DFT results

- Cu2RhNi (space group C2/m, no. 12): DFT (r2SCAN) Curie point 118 K, mean-field estimate of the ordering temperature 212 K, width of the magnon spectrum 442 meV
- NbS8P2 (space group Cmce, no. 64), electrons as charge carriers: HSE06 + SOC maximum power factor divided by relaxation time at 300 K 5.2 ×10¹⁰ W/(m K² s), maximum power factor divided by relaxation time at 600 K 8.0 ×10¹⁰ W/(m K² s), maximum power factor divided by relaxation time at 900 K 9.8 ×10¹⁰ W/(m K² s)
- IrCo2V (space group P4/mmm, no. 123): DFT (r2SCAN) electric field gradient Vzz at Ir -8.36 ×10²¹ V/m², asymmetry parameter η of the Ir EFG tensor 0.00, magnitude of the Ir quadrupole coupling constant 165 MHz, position of the highest-frequency peak in the iridium NQR spectrum 82.5 MHz
- Y3Mg2RuIr2Zn (space group Amm2): DFT (r2SCAN) electric field gradient Vzz at Ir 14.0 ×10²¹ V/m², asymmetry parameter η of the Ir EFG tensor 0.63, magnitude of the Ir quadrupole coupling constant 276 MHz, position of the highest-frequency peak in the iridium NQR spectrum 147 MHz
- Ba5P2O2 (space group Ima2, no. 46): HSE06 + SOC intrinsic electron or hole concentration at 900 K 1.4e+15 per cm³
- V6AuGa (space group C2/m): DFT (r2SCAN) electric field gradient Vzz at Au 13.2 ×10²¹ V/m², asymmetry parameter η of the Au EFG tensor 0.04, magnitude of the Au quadrupole coupling constant 174 MHz, position of the highest-frequency peak in the gold NQR spectrum 87.2 MHz
- MoV2O8 (space group C2/m, no. 12): HSE06 + SOC intrinsic electrical conductivity in the most conductive direction divided by the relaxation time at 600 K 0.012 ×10¹⁸ per Ω m s, intrinsic electrical conductivity in the most conductive direction divided by the relaxation time at 900 K 0.27 ×10¹⁸ per Ω m s, intrinsic conductivity per relaxation time σ/τ at 600 K along the second most conductive axis 0.010 ×10¹⁸ per Ω m s, intrinsic conductivity per relaxation time σ/τ at 900 K along the second most conductive axis 0.23 ×10¹⁸ per Ω m s, relaxation-time-normalized conductivity at 600 K (undoped, third-highest principal value) 2.7e-05 ×10¹⁸ per Ω m s, relaxation-time-normalized conductivity at 900 K (undoped, third-highest principal value) 0.00072 ×10¹⁸ per Ω m s
- ZnIrSr4 (space group C2/c, no. 15): DFT (r2SCAN) electric field gradient Vzz at Ir -17.9 ×10²¹ V/m², asymmetry parameter η of the Ir EFG tensor 0.02, magnitude of the Ir quadrupole coupling constant 354 MHz, position of the highest-frequency peak in the iridium NQR spectrum 177 MHz
- SnRhV6 (space group Pm-3, no. 200): DFT (r2SCAN) (remark: The state that began with all its spins parallel has lost its moments, and lies 2.4 meV per spin above this order in r2SCAN, which is far less than parallel spins do in the model. So its spins don't follow the model, and none of these values can be relied on) mean-field estimate of the ordering temperature 155 K, Curie–Weiss temperature -148 K
- Sr3GaP3 (space group Cmce): HSE06 + SOC Seebeck coefficient at zero doping and 600 K with 1/τ(E) ∝ DOS(E) -875 μV/K
- VSc3Mg2S8 (space group R-3m, no. 166): r2SCAN + SOC magnetic anisotropy energy density 0.0025 MJ/m³
- MnCs3Br5 (space group I4/mcm, no. 140): r2SCAN + SOC local orbital moment on Mn for spin quantisation along the c axis 0.013 μ_B, m_orb(Mn) for M ∥ a 0.014 μ_B
- NiCo3Y2 (space group R-3m, no. 166): r2SCAN + SOC m_orb(Y) for M ∥ a -0.010 μ_B, m_orb(Ni) for M ∥ a 0.016 μ_B
- KCeAuS3 (space group Cmcm): r2SCAN+rVV10 electric field gradient Vzz at Au -18.1 ×10²¹ V/m², asymmetry parameter η of the Au EFG tensor 0.25, magnitude of the Au quadrupole coupling constant 240 MHz, position of the highest-frequency peak in the gold NQR spectrum 121 MHz
- AuCoHf4 (space group P4/mmm, no. 123): DFT (r2SCAN) electric field gradient Vzz at Au -20.7 ×10²¹ V/m², asymmetry parameter η of the Au EFG tensor 0.00
- YMgCo (space group P-62m): r2SCAN + SOC magnetic anisotropy energy density 0.11 MJ/m³, MCA energy 0.042 meV per magnetic atom